Relaxed structures from a DFT study of the reaction O-Sc(C5H5)2* + H2O → O-Sc(C5H5)(OH)* + CpH (co-reactant's ligand exchange; following O-H* + ScCp3 → O-Sc(C5H5)2* + CpH; the grafted Sc is bonded to one O and one OH of the surface) on α-cristobalite SiO2(101) with 4.9 single silanols per nm²

They can include metastable forms, forms that only their symmetry keeps from distorting, and reference structures, such as a clean host or a free molecule. Many lattices were held, and may come from another functional. Learned potentials proposed many of the starting structures, and made any amorphous part.

A slab (10 C, 27 H, 65 O, 1 Sc and 32 Si atoms), relaxed in r2SCAN+rVV10 with the first 40 atoms held:
135
Lattice="12.8567 0 0 -2.0524 12.6918 0 0 0 25" pbc="T T F"
H 7.08 2.814 6
H 3.353 5.987 6
H -0.375 9.16 6
H 8.755 12.333 6
H 1.73 0.184 6.474
H 10.859 3.357 6.474
H 7.132 6.53 6.474
H 3.405 9.703 6.474
O 5.86 1.102 7.332
O 2.133 4.275 7.332
O 11.262 7.448 7.332
O 7.535 10.621 7.332
Si 6.589 2.542 7.355
Si 2.862 5.715 7.355
Si -0.866 8.888 7.355
Si 8.264 12.061 7.355
Si 2.254 0.295 7.843
O 9.267 0.518 7.774
Si 11.383 3.467 7.843
O 5.539 3.691 7.774
Si 7.656 6.64 7.843
O 1.812 6.864 7.774
Si 3.929 9.813 7.843
O 10.941 10.037 7.774
O 0 2.816 7.898
O 9.129 5.989 7.898
O 5.402 9.162 7.898
O 1.675 12.335 7.898
Si 5.232 0.017 8.345
O 2.383 1.84 8.29
Si 1.505 3.19 8.345
O 11.512 5.013 8.29
Si 10.634 6.363 8.345
O 7.785 8.186 8.29
Si 6.907 9.536 8.345
O 4.058 11.358 8.29
O 7.806 2.577 8.414
O 4.078 5.75 8.414
O 0.351 8.923 8.414
O 9.481 12.096 8.414
Si 1.653 8.071 8.849
Si 10.774 11.233 8.842
Si 9.11 1.719 8.855
O 10.409 2.678 8.864
Si 5.379 4.893 8.855
O 6.682 5.848 8.864
O 2.958 9.021 8.864
O -0.778 12.189 8.87
O 1.485 3.846 9.82
O 10.682 7.023 9.813
O 6.935 10.193 9.819
O 5.246 0.597 9.851
O 1.464 7.513 10.349
O 10.518 10.601 10.308
O 8.964 1.145 10.361
O 5.2 4.331 10.362
O 9.258 5.347 11.223
Si 4.633 0.394 11.331
O 0.182 2.161 11.349
Si 0.9 3.611 11.3
Si 10.039 6.763 11.26
O 5.553 8.528 11.273
Si 6.31 9.958 11.284
O 1.765 11.7 11.434
O 3.649 1.65 11.614
O 9.018 7.965 11.611
O 5.294 11.156 11.648
O -0.173 4.748 11.701
Si -1.744 10.79 11.794
Si 9.465 1.364 11.889
Si 5.719 4.542 11.885
Si 1.987 7.725 11.867
O -0.291 10.127 11.921
O 3.46 7.092 12.044
O 10.936 0.735 12.14
O 7.197 3.925 12.088
O -1.608 12.356 12.146
O 9.591 2.934 12.252
O 2.124 3.697 12.346
O 5.842 6.107 12.271
O 2.09 9.264 12.326
O 5.828 0.447 12.424
Si 12.498 1.042 12.379
Si 8.738 4.3 12.353
O 11.21 6.793 12.373
Si 4.987 7.475 12.371
O 7.507 9.982 12.379
Si 1.171 10.604 12.493
Si 3.406 2.791 12.734
Si -0.328 5.941 12.784
O 0.967 6.897 12.808
Si 8.795 9.088 12.751
Si 5.105 12.289 12.801
O 8.419 0.608 12.852
O 4.695 3.758 12.862
O 10.091 10.076 12.858
O 8.942 4.998 13.817
O -0.078 1.488 13.933
O 5.094 8.136 13.856
H -0.732 8.559 13.962
O 1.117 11.148 13.982
H 0.764 1.946 14.093
O 2.971 2.096 14.141
H 9.805 4.858 14.229
H 5.981 8.23 14.226
O 8.481 8.384 14.186
H 3.318 1.217 14.341
O -0.579 5.286 14.252
H 8.759 7.465 14.29
H 4.509 10.779 14.325
O 4.981 11.617 14.269
H 10.715 11.102 14.654
H -1.743 12.588 14.883
H -0.382 5.878 14.99
H 1.736 8.157 14.984
C -0.454 8.6 15.005
O -1.615 11.68 15.227
C 0.844 8.405 15.543
H 4.645 0.41 15.637
Sc 0.355 10.835 15.832
H 10.479 9.144 15.992
C -1.319 8.933 16.073
H 2.167 1.319 16.282
C 3.982 0.031 16.405
C 2.688 0.485 16.732
C 0.773 8.622 16.935
H 3.162 11.07 17.246
C -0.563 8.955 17.263
C 2.238 11.634 17.252
H 1.601 8.551 17.627
C 0.152 12.382 17.803
C 1.149 11.449 18.136
H -0.939 9.185 18.25
H -0.815 12.483 18.279
H 1.084 10.702 18.914

A slab (10 C, 27 H, 65 O, 1 Sc and 32 Si atoms), relaxed in r2SCAN+rVV10 with the first 40 atoms held:
135
Lattice="12.8567 0 0 -2.0524 12.6918 0 0 0 25" pbc="T T F"
H 7.08 2.814 6
H 3.353 5.987 6
H -0.375 9.16 6
H 8.755 12.333 6
H 1.73 0.184 6.474
H 10.859 3.357 6.474
H 7.132 6.53 6.474
H 3.405 9.703 6.474
O 5.86 1.102 7.332
O 2.133 4.275 7.332
O 11.262 7.448 7.332
O 7.535 10.621 7.332
Si 6.589 2.542 7.355
Si 2.862 5.715 7.355
Si -0.866 8.888 7.355
Si 8.264 12.061 7.355
Si 2.254 0.295 7.843
O 9.267 0.518 7.774
Si 11.383 3.467 7.843
O 5.539 3.691 7.774
Si 7.656 6.64 7.843
O 1.812 6.864 7.774
Si 3.929 9.813 7.843
O 10.941 10.037 7.774
O 0 2.816 7.898
O 9.129 5.989 7.898
O 5.402 9.162 7.898
O 1.675 12.335 7.898
Si 5.232 0.017 8.345
O 2.383 1.84 8.29
Si 1.505 3.19 8.345
O 11.512 5.013 8.29
Si 10.634 6.363 8.345
O 7.785 8.186 8.29
Si 6.907 9.536 8.345
O 4.058 11.358 8.29
O 7.806 2.577 8.414
O 4.078 5.75 8.414
O 0.351 8.923 8.414
O 9.481 12.096 8.414
Si 9.101 1.72 8.846
Si 5.382 4.896 8.848
O 10.41 2.669 8.868
O 6.682 5.853 8.863
Si 1.65 8.063 8.854
O 2.953 9.02 8.865
Si 10.777 11.239 8.854
O -0.773 12.19 8.867
O 5.231 0.612 9.848
O 1.549 3.796 9.843
O 10.684 7.014 9.818
O 6.94 10.199 9.816
O 8.852 1.151 10.337
O 5.225 4.328 10.35
O 1.467 7.453 10.34
O 10.539 10.686 10.353
O 9.296 5.286 11.208
O 5.483 8.513 11.177
Si 4.61 0.408 11.325
O 0.148 2.119 11.296
Si 0.925 3.542 11.307
Si 10.038 6.725 11.26
Si 6.283 9.917 11.254
O 1.76 11.705 11.408
O -0.113 4.74 11.633
O 8.982 7.895 11.608
O 5.261 11.108 11.641
O 3.647 1.657 11.667
Si 9.423 1.323 11.839
O 10.885 0.659 11.931
Si 5.736 4.564 11.868
Si 1.961 7.678 11.868
Si 11.073 10.824 11.876
O -0.319 10.182 11.999
O 7.202 3.934 12.114
O 3.443 7.068 12.101
O 5.866 6.134 12.234
O 2.072 9.237 12.228
O 9.569 2.875 12.261
Si 4.981 7.481 12.328
O 5.827 0.458 12.406
Si 12.39 1.065 12.36
O 2.078 3.587 12.441
Si 8.757 4.269 12.357
O 11.201 6.756 12.383
O 7.447 9.903 12.376
O -1.683 12.372 12.359
Si 1.192 10.588 12.461
Si 8.758 9.029 12.743
Si 5.078 12.268 12.748
O 8.416 0.544 12.842
Si 3.441 2.79 12.81
O 4.684 3.826 12.835
Si -0.339 5.887 12.753
O 0.934 6.879 12.839
O 10.037 10.014 12.835
O 12.429 1.811 13.807
O 8.993 4.969 13.814
O 5.19 8.213 13.776
O 1.286 11.072 13.961
H 9.907 4.943 14.137
H 6.089 8.176 14.135
O -0.704 5.191 14.184
O 8.405 8.311 14.165
H 4.799 10.614 14.228
O 4.815 11.583 14.222
O 3.25 2.16 14.284
H 8.71 7.402 14.276
H -0.312 4.325 14.354
H -0.198 1.284 14.584
H 3.844 1.459 14.592
H 1.624 0.6 14.691
H 2.946 8.696 14.76
H 11.056 10.972 14.917
H 3.468 12.271 15.121
C 1.443 0.043 15.598
C 2.597 8.981 15.741
C -1.28 11.495 15.709
O 2.744 12.677 15.663
H 0.634 7.937 15.888
Sc 1.154 11.032 15.932
C 1.371 8.592 16.334
H 5.23 0.356 16.44
H 4.233 10.289 16.497
C 3.265 9.828 16.645
C 2.017 0.342 16.856
C -1.121 11.033 17.034
H 2.594 1.229 17.087
H -1.524 10.112 17.432
C 1.303 9.178 17.619
C -0.35 11.982 17.744
C 2.458 9.964 17.805
H 0.498 9.061 18.329
H 2.702 10.538 18.69
H -0.054 11.912 18.782

A slab (10 C, 27 H, 65 O, 1 Sc and 32 Si atoms), relaxed in r2SCAN+rVV10 with the first 40 atoms held:
135
Lattice="12.8567 0 0 -2.0524 12.6918 0 0 0 25" pbc="T T F"
H 7.08 2.814 6
H 3.353 5.987 6
H -0.375 9.16 6
H 8.755 12.333 6
H 1.73 0.184 6.474
H 10.859 3.357 6.474
H 7.132 6.53 6.474
H 3.405 9.703 6.474
O 5.86 1.102 7.332
O 2.133 4.275 7.332
O 11.262 7.448 7.332
O 7.535 10.621 7.332
Si 6.589 2.542 7.355
Si 2.862 5.715 7.355
Si -0.866 8.888 7.355
Si 8.264 12.061 7.355
Si 2.254 0.294 7.843
O 9.266 0.518 7.774
Si 11.383 3.467 7.843
O 5.539 3.691 7.774
Si 7.656 6.64 7.843
O 1.812 6.864 7.774
Si 3.929 9.813 7.843
O 10.942 10.037 7.774
O 0 2.816 7.898
O 9.129 5.989 7.898
O 5.402 9.162 7.898
O 1.675 12.335 7.898
Si 5.232 0.017 8.345
O 2.383 1.84 8.29
Si 1.505 3.19 8.345
O 11.512 5.013 8.29
Si 10.634 6.363 8.345
O 7.785 8.186 8.29
Si 6.907 9.536 8.345
O 4.058 11.358 8.29
O 7.806 2.577 8.414
O 4.078 5.75 8.414
O 0.351 8.923 8.414
O 9.48 12.096 8.414
Si 9.11 1.721 8.844
Si 10.779 11.238 8.849
O 10.408 2.68 8.865
Si 5.378 4.891 8.855
O 6.678 5.85 8.867
Si 1.65 8.069 8.853
O 2.959 9.016 8.868
O -0.773 12.191 8.867
O 5.278 0.602 9.848
O 1.545 3.861 9.807
O 10.648 7.01 9.825
O 6.902 10.155 9.842
O 8.953 1.121 10.335
O 10.546 10.668 10.34
O 5.195 4.301 10.35
O 1.43 7.516 10.352
O 0.151 2.137 11.19
Si 0.886 3.578 11.244
Si 4.63 0.361 11.306
O 9.159 5.399 11.258
Si 9.99 6.786 11.278
Si 6.286 9.942 11.316
O 5.5 8.527 11.36
O 1.823 11.634 11.364
O 3.611 1.589 11.577
O -0.179 4.738 11.592
O 9.013 8.017 11.643
O 5.283 11.162 11.68
Si 9.483 1.395 11.838
Si -1.737 10.86 11.843
Si 5.682 4.49 11.886
Si 1.92 7.685 11.885
O -0.287 10.188 11.972
O 10.939 0.761 12.111
O 7.159 3.882 12.122
O 3.397 7.044 12.051
O 9.595 2.969 12.152
O -1.587 12.424 12.226
Si 12.496 1.11 12.341
O 5.786 6.059 12.264
O 5.8 0.436 12.436
O 2.059 3.61 12.358
Si 8.699 4.299 12.362
O 11.164 6.761 12.392
Si 4.922 7.413 12.387
O 2.04 9.213 12.378
O 7.469 9.986 12.418
Si 1.202 10.617 12.491
Si 3.359 2.712 12.715
Si -0.391 5.864 12.74
O 8.43 0.659 12.822
O 4.637 3.698 12.838
O 0.903 6.826 12.809
Si 8.802 9.148 12.786
Si 5.117 12.346 12.77
O 10.084 10.128 12.854
O -0.124 1.801 13.801
O 8.91 4.885 13.86
O 4.99 7.983 13.921
O 1.248 11.263 13.94
H -0.471 8.787 14.037
H 0.801 1.798 14.099
O 2.966 1.958 14.106
H 3.256 1.037 14.202
H 9.825 4.927 14.174
O -0.748 5.141 14.155
O 8.472 8.503 14.241
H -0.387 4.259 14.305
H 5.868 8.055 14.316
O 5.011 11.72 14.286
H 9.139 7.948 14.657
H 5.773 11.909 14.841
H 3.642 9.009 14.879
H 3.979 10.511 14.997
H 1.632 7.49 15.091
C -0.175 8.785 15.076
O 3.408 9.809 15.378
H 4.993 0.677 15.539
C 0.936 8.118 15.63
Sc 1.407 10.58 15.86
H 11.152 10.112 16.011
C -0.825 9.49 16.119
H 2.364 0.876 16.155
C 4.474 0.162 16.336
C 3.096 0.253 16.648
C 0.966 8.392 17.019
C -0.133 9.218 17.323
H 4.047 11.656 17.276
C 3.008 11.955 17.252
H 1.7 8.021 17.723
C 0.788 12.107 17.752
C 2.002 11.486 18.124
H -0.172 11.976 18.231
H -0.388 9.596 18.302
H 2.138 10.778 18.93

A slab (10 C, 25 H, 64 O, 1 Sc and 32 Si atoms), relaxed in r2SCAN+rVV10 with the first 40 atoms held:
132
Lattice="12.8567 0 0 -2.0524 12.6918 0 0 0 25" pbc="T T F"
H 7.08 2.814 6
H 3.353 5.987 6
H -0.375 9.16 6
H 8.755 12.333 6
H 1.73 0.184 6.474
H 10.859 3.357 6.474
H 7.132 6.53 6.474
H 3.405 9.703 6.474
O 5.86 1.102 7.332
O 2.133 4.275 7.332
O 11.262 7.448 7.332
O 7.535 10.621 7.332
Si 6.589 2.542 7.355
Si 2.862 5.715 7.355
Si -0.866 8.888 7.355
Si 8.264 12.061 7.355
Si 2.254 0.294 7.843
O 9.266 0.518 7.774
Si 11.383 3.467 7.843
O 5.539 3.691 7.774
Si 7.656 6.64 7.843
O 1.812 6.864 7.774
Si 3.929 9.813 7.843
O 10.942 10.037 7.774
O 0 2.816 7.898
O 9.129 5.989 7.898
O 5.402 9.162 7.898
O 1.675 12.335 7.898
Si 5.232 0.017 8.345
O 2.383 1.84 8.29
Si 1.505 3.19 8.345
O 11.512 5.013 8.29
Si 10.634 6.363 8.345
O 7.785 8.186 8.29
Si 6.907 9.536 8.345
O 4.058 11.358 8.29
O 7.806 2.577 8.414
O 4.078 5.75 8.414
O 0.351 8.923 8.414
O 9.48 12.096 8.414
Si 10.775 11.239 8.847
Si 9.108 1.719 8.853
O 10.409 2.678 8.866
Si 5.379 4.893 8.857
O 6.682 5.848 8.866
Si 1.651 8.068 8.857
O 2.957 9.018 8.866
O -0.773 12.188 8.869
O 5.262 0.605 9.848
O 1.535 3.841 9.818
O 10.659 7.006 9.825
O 6.935 10.179 9.822
O 10.511 10.673 10.335
O 8.936 1.144 10.352
O 5.191 4.333 10.364
O 1.452 7.518 10.365
O 0.109 2.137 11.217
O 9.182 5.354 11.233
O 5.47 8.524 11.238
Si 4.616 0.38 11.31
Si 0.863 3.571 11.252
Si 9.984 6.761 11.264
Si 6.259 9.941 11.261
O 1.757 11.675 11.359
O 3.614 1.623 11.59
O -0.182 4.755 11.588
O 8.977 7.973 11.608
O 5.249 11.156 11.589
Si 11.049 10.855 11.848
Si 9.411 1.373 11.885
Si 5.657 4.544 11.904
Si 1.911 7.712 11.908
O -0.347 10.198 11.971
O 3.392 7.113 12.14
O 10.884 0.768 12.15
O 9.521 2.943 12.246
O 7.13 3.938 12.16
O 5.762 6.111 12.29
O -1.661 12.411 12.261
O 5.776 0.417 12.442
Si 12.44 1.113 12.367
O 2.026 3.605 12.378
Si 8.68 4.313 12.379
O 11.146 6.76 12.394
Si 4.935 7.495 12.378
O 1.993 9.253 12.374
O 7.42 9.955 12.388
Si 1.142 10.64 12.462
Si 3.349 2.739 12.728
Si -0.399 5.876 12.74
O 8.359 0.602 12.834
O 4.604 3.752 12.849
O 0.88 6.861 12.829
Si 8.74 9.098 12.751
O 10.018 10.088 12.84
Si 5.067 12.257 12.771
O -0.155 1.807 13.824
O 8.924 4.992 13.841
O 5.139 8.207 13.837
H -0.633 8.818 13.949
O 1.176 11.272 13.928
H 0.776 1.813 14.101
O 2.977 1.985 14.129
H 3.3 1.077 14.223
H 9.837 4.957 14.164
O -0.744 5.141 14.153
H 6.048 8.203 14.174
O 8.389 8.397 14.179
H 4.853 10.547 14.173
O 4.937 11.509 14.203
H -0.417 4.239 14.269
H 8.823 7.563 14.39
C -0.467 8.919 15.011
H 5.076 0.428 15.363
H 1.352 7.682 15.352
H 10.725 10.261 15.627
C 0.583 8.332 15.751
Sc 0.969 10.78 15.845
C -1.253 9.69 15.898
C 2.54 12.674 16.221
H 2.732 1.181 16.479
H 3.97 11.055 16.738
C 3.359 0.359 16.797
C 3.038 11.566 16.943
C 0.43 8.717 17.106
C -0.705 9.552 17.197
H 1.064 8.411 17.927
C 1.052 12.186 17.892
C 2.128 11.278 17.989
H -1.088 10.009 18.099
H 0.194 12.231 18.548
H 2.234 10.496 18.726

A slab (5 C, 21 H, 65 O, 1 Sc and 32 Si atoms), relaxed in r2SCAN+rVV10 with the first 40 atoms held:
124
Lattice="12.8567 0 0 -2.0524 12.6918 0 0 0 25" pbc="T T F"
H 7.08 2.814 6
H 3.353 5.987 6
H -0.375 9.16 6
H 8.755 12.333 6
H 1.73 0.184 6.474
H 10.859 3.357 6.474
H 7.132 6.53 6.474
H 3.405 9.703 6.474
O 5.86 1.102 7.332
O 2.133 4.275 7.332
O 11.262 7.448 7.332
O 7.535 10.621 7.332
Si 6.589 2.542 7.355
Si 2.862 5.715 7.355
Si -0.866 8.888 7.355
Si 8.264 12.061 7.355
Si 2.254 0.295 7.843
O 9.267 0.518 7.774
Si 11.383 3.467 7.843
O 5.539 3.691 7.774
Si 7.656 6.64 7.843
O 1.812 6.864 7.774
Si 3.929 9.813 7.843
O 10.941 10.037 7.774
O 0 2.816 7.898
O 9.129 5.989 7.898
O 5.402 9.162 7.898
O 1.675 12.335 7.898
Si 5.232 0.017 8.345
O 2.383 1.84 8.29
Si 1.505 3.19 8.345
O 11.512 5.013 8.29
Si 10.634 6.363 8.345
O 7.785 8.186 8.29
Si 6.907 9.536 8.345
O 4.058 11.358 8.29
O 7.806 2.577 8.414
O 4.078 5.75 8.414
O 0.351 8.923 8.414
O 9.481 12.096 8.414
Si 9.109 1.721 8.852
O 10.408 2.678 8.866
Si 5.378 4.893 8.854
O 6.681 5.849 8.865
Si 1.651 8.064 8.853
O 2.954 9.021 8.865
Si 10.78 11.236 8.854
O -0.775 12.193 8.865
O 5.221 0.651 9.834
O 1.519 3.843 9.815
O 10.654 7.012 9.821
O 6.939 10.182 9.822
O 1.466 7.464 10.342
O 10.57 10.654 10.346
O 8.936 1.151 10.359
O 5.191 4.327 10.356
O 0.068 2.183 11.242
O 9.176 5.36 11.225
O 5.433 8.537 11.212
Si 6.246 9.935 11.248
Si 4.524 0.439 11.278
Si 0.844 3.608 11.256
Si 9.969 6.774 11.255
O 1.672 11.728 11.267
O 3.563 1.682 11.635
O -0.188 4.815 11.568
O 8.947 7.983 11.58
O 5.237 11.16 11.567
Si 9.409 1.385 11.893
Si 5.649 4.555 11.894
Si 1.914 7.715 11.879
Si 11.053 10.863 11.881
O -0.349 10.226 12.124
O 10.872 0.785 12.189
O 7.12 3.947 12.159
O 5.778 6.13 12.25
O 3.388 7.111 12.167
O 2.032 9.282 12.211
O -1.68 12.433 12.239
O 9.495 2.949 12.269
O 5.719 0.437 12.392
Si 12.437 1.137 12.392
O 1.998 3.661 12.379
Si 8.667 4.331 12.378
O 11.118 6.792 12.394
Si 4.935 7.499 12.364
O 7.382 9.954 12.4
Si 1.191 10.659 12.413
Si -0.41 5.926 12.728
Si 8.717 9.095 12.737
Si 5.012 12.307 12.672
O 8.335 0.589 12.825
Si 3.312 2.803 12.795
O 0.858 6.928 12.826
O 9.976 10.101 12.831
O 4.594 3.8 12.851
O -0.139 1.805 13.849
O 8.915 5.03 13.832
O 5.204 8.213 13.814
O 1.485 11.272 13.849
H 0.787 1.787 14.148
O -0.761 5.192 14.141
H 6.117 8.132 14.134
O 8.361 8.356 14.148
O 4.703 11.526 14.118
O 2.931 2.155 14.214
H 9.828 4.986 14.155
H 5.133 10.662 14.225
H -0.339 4.343 14.32
H 8.728 7.473 14.288
H 3.609 1.637 14.749
Sc 2.788 11.593 15.257
H 3.058 8.471 15.462
O 4.676 0.816 15.597
C 3.013 9.295 16.163
H 4.931 1.344 16.356
H 0.828 9.561 16.5
H 5.166 9.804 16.456
C 1.844 9.865 16.715
C 4.124 10.01 16.672
C 3.643 11.021 17.534
C 2.231 10.934 17.558
H 1.563 11.58 18.114
H 4.248 11.74 18.072

A slab (5 C, 21 H, 65 O, 1 Sc and 32 Si atoms), relaxed in r2SCAN+rVV10 with the first 40 atoms held:
124
Lattice="12.8567 0 0 -2.0524 12.6918 0 0 0 25" pbc="T T F"
H 7.08 2.814 6
H 3.353 5.987 6
H -0.375 9.16 6
H 8.755 12.333 6
H 1.73 0.184 6.474
H 10.859 3.357 6.474
H 7.132 6.53 6.474
H 3.405 9.703 6.474
O 5.86 1.102 7.332
O 2.133 4.275 7.332
O 11.262 7.448 7.332
O 7.535 10.621 7.332
Si 6.589 2.542 7.355
Si 2.862 5.715 7.355
Si -0.866 8.888 7.355
Si 8.264 12.061 7.355
Si 2.254 0.295 7.843
O 9.267 0.518 7.774
Si 11.383 3.467 7.843
O 5.539 3.691 7.774
Si 7.656 6.64 7.843
O 1.812 6.864 7.774
Si 3.929 9.813 7.843
O 10.941 10.037 7.774
O 0 2.816 7.898
O 9.129 5.989 7.898
O 5.402 9.162 7.898
O 1.675 12.335 7.898
Si 5.232 0.017 8.345
O 2.383 1.84 8.29
Si 1.505 3.19 8.345
O 11.512 5.013 8.29
Si 10.634 6.363 8.345
O 7.785 8.186 8.29
Si 6.907 9.536 8.345
O 4.058 11.358 8.29
O 7.806 2.577 8.414
O 4.078 5.75 8.414
O 0.351 8.923 8.414
O 9.481 12.096 8.414
Si 9.106 1.72 8.852
O 10.408 2.674 8.867
Si 5.376 4.895 8.862
O 6.684 5.843 8.865
Si 1.646 8.065 8.852
O 2.956 9.014 8.867
Si 10.782 11.239 8.851
O -0.774 12.196 8.863
O 5.275 0.636 9.836
O 1.535 3.838 9.819
O 10.632 6.997 9.83
O 6.972 10.152 9.831
O 1.395 7.496 10.341
O 10.59 10.671 10.349
O 8.911 1.143 10.352
O 5.168 4.369 10.38
O 0.051 2.173 11.202
Si 0.847 3.585 11.249
O 5.507 8.446 11.204
O 1.726 11.66 11.22
Si 4.578 0.368 11.262
O 9.184 5.34 11.268
Si 9.97 6.761 11.28
Si 6.291 9.859 11.256
O 5.255 11.08 11.538
O 3.589 1.6 11.587
O -0.168 4.791 11.586
O 8.961 7.973 11.632
Si 9.384 1.354 11.887
Si 5.617 4.558 11.93
Si 1.889 7.696 11.87
Si 11.07 10.892 11.881
O 3.359 7.053 12.028
O 10.859 0.762 12.145
O -0.331 10.255 12.131
O 7.091 3.944 12.153
O -1.656 12.464 12.245
O 9.45 2.912 12.289
O 2.03 9.253 12.268
O 5.742 0.347 12.41
Si 12.41 1.142 12.356
O 2.002 3.575 12.383
Si 8.64 4.308 12.401
O 5.706 6.106 12.392
O 11.141 6.768 12.394
Si 4.873 7.497 12.371
O 7.4 9.899 12.43
Si 1.215 10.652 12.407
Si 3.322 2.711 12.736
Si -0.401 5.9 12.748
Si 5.041 12.203 12.666
O 8.341 0.515 12.818
O 0.865 6.901 12.841
Si 8.773 9.098 12.794
O 9.99 10.156 12.826
O 4.577 3.721 12.854
O 5.021 8.34 13.744
O -0.212 1.852 13.809
O 1.523 11.356 13.814
O 8.828 4.975 13.872
H 0.703 1.826 14.131
O 2.969 1.939 14.131
H 5.207 10.473 14.08
O 4.774 11.352 14.083
H 3.234 1.008 14.18
H -0.457 4.229 14.239
H 9.736 5.089 14.185
O -0.732 5.151 14.155
O 8.691 8.437 14.265
H 8.224 7.601 14.356
H 4.257 8.495 14.377
Sc 2.882 11.099 15.222
O 3.217 9.179 15.403
H 5.119 1.514 15.761
H 3.169 8.62 16.181
H 2.784 0.352 16.418
C 4.999 0.614 16.351
C 3.77 0.006 16.697
H 7.101 0.043 16.828
C 3.99 12.536 16.923
C 2.002 11.547 17.47
C 3.407 11.455 17.62
H 1.271 10.862 17.881
H 3.941 10.68 18.153

A slab (5 C, 21 H, 65 O, 1 Sc and 32 Si atoms), relaxed in r2SCAN+rVV10 with the first 40 atoms held:
124
Lattice="12.8567 0 0 -2.0524 12.6918 0 0 0 25" pbc="T T F"
H 7.08 2.814 6
H 3.353 5.987 6
H -0.375 9.16 6
H 8.755 12.333 6
H 1.73 0.184 6.474
H 10.859 3.357 6.474
H 7.132 6.53 6.474
H 3.405 9.703 6.474
O 5.86 1.102 7.332
O 2.133 4.275 7.332
O 11.262 7.448 7.332
O 7.535 10.621 7.332
Si 6.589 2.542 7.355
Si 2.862 5.715 7.355
Si -0.866 8.888 7.355
Si 8.264 12.061 7.355
Si 2.254 0.294 7.843
O 9.266 0.518 7.774
Si 11.383 3.467 7.843
O 5.539 3.691 7.774
Si 7.656 6.64 7.843
O 1.812 6.864 7.774
Si 3.929 9.813 7.843
O 10.942 10.037 7.774
O 0 2.816 7.898
O 9.129 5.989 7.898
O 5.402 9.162 7.898
O 1.675 12.335 7.898
Si 5.232 0.017 8.345
O 2.383 1.84 8.29
Si 1.505 3.19 8.345
O 11.512 5.013 8.29
Si 10.634 6.363 8.345
O 7.785 8.186 8.29
Si 6.907 9.536 8.345
O 4.058 11.358 8.29
O 7.806 2.577 8.414
O 4.078 5.75 8.414
O 0.351 8.923 8.414
O 9.48 12.096 8.414
Si 9.109 1.72 8.852
O 10.407 2.678 8.867
Si 5.378 4.892 8.854
O 6.68 5.85 8.865
Si 1.651 8.064 8.853
O 2.954 9.021 8.865
Si 10.779 11.237 8.853
O -0.776 12.194 8.866
O 5.226 0.657 9.832
O 1.517 3.846 9.814
O 10.652 7.012 9.822
O 6.934 10.183 9.823
O 1.47 7.466 10.343
O 10.567 10.65 10.342
O 8.94 1.142 10.356
O 5.195 4.318 10.353
O 0.055 2.205 11.25
O 9.166 5.38 11.24
O 5.431 8.548 11.228
Si 4.524 0.448 11.274
Si 0.842 3.623 11.257
Si 9.967 6.788 11.259
Si 6.244 9.946 11.253
O 1.671 11.738 11.255
O 3.562 1.691 11.629
O -0.181 4.84 11.568
O 8.954 8.007 11.58
O 5.237 11.172 11.575
Si 9.413 1.387 11.888
Si 5.653 4.554 11.891
Si 1.92 7.726 11.879
Si 11.058 10.873 11.872
O -0.346 10.231 12.114
O 10.873 0.785 12.194
O 9.504 2.956 12.242
O 7.123 3.945 12.165
O 5.781 6.13 12.232
O 3.389 7.117 12.176
O 2.041 9.295 12.201
O -1.671 12.445 12.211
O 5.714 0.445 12.394
Si 12.438 1.143 12.39
O 1.998 3.672 12.378
Si 8.67 4.331 12.381
O 11.117 6.807 12.398
Si 4.939 7.497 12.371
O 7.383 9.971 12.403
Si 1.192 10.668 12.4
Si -0.406 5.948 12.73
Si 8.723 9.118 12.738
Si 5.01 12.322 12.678
O 8.333 0.605 12.824
Si 3.312 2.811 12.791
O 0.858 6.952 12.831
O 9.982 10.123 12.833
O 4.595 3.804 12.851
O 8.925 5 13.846
O 5.215 8.185 13.83
O 1.479 11.286 13.835
O -0.131 1.788 13.855
H 0.799 1.781 14.143
O -0.757 5.215 14.144
H 6.132 8.113 14.138
O 4.698 11.555 14.132
O 2.926 2.16 14.207
H 9.842 4.963 14.157
O 8.364 8.387 14.152
H -0.299 4.392 14.348
H 8.792 7.543 14.339
H 5.176 10.725 14.278
H 3.6 1.64 14.747
Sc 2.766 11.596 15.256
H 3.009 8.471 15.441
O 4.644 0.816 15.611
C 2.954 9.289 16.147
H 4.873 1.337 16.383
H 0.765 9.561 16.447
H 5.103 9.784 16.484
C 1.778 9.859 16.684
C 4.059 9.995 16.682
C 2.155 10.92 17.542
C 3.567 11.001 17.545
H 1.48 11.562 18.094
H 4.165 11.711 18.1
